Computed values

[ωB97M-V//ωB97X-D3(BJ)] Bi⁺ + H⁻ ion-pair channel in gas-phase electron–BiH collisions (remark: not checked against measurements; an atom's spin-orbit lowering may be too small): thermodynamic threshold energy at 0 K = 8.69 eV
[r²SCAN+rVV10] amorphous Si3N4 with 4.3 NH2 and 4.3 NH per nm², reaction [CHO2]* + HfCl4 → Cl* + [CHO2]HfCl3 at a full inhibitor layer of HCOOH (bound by HCOOH + NH2* → CHO2* + NH3; 4.3 per nm²), less one molecule per cell,, 1.16 nm² cell (remark: an unconfirmed saddle; one patch of a glass that a learned potential made; the slab has a lower form): transition-state Bader charge of the reacting Si atom = 3.08 e, transition-state Bader charge of the reacting O atom = -1.27 e, transition-state Bader charge of the reacting Hf atom = 2.53 e, transition-state Bader charge of the reacting Cl atom = -0.68 e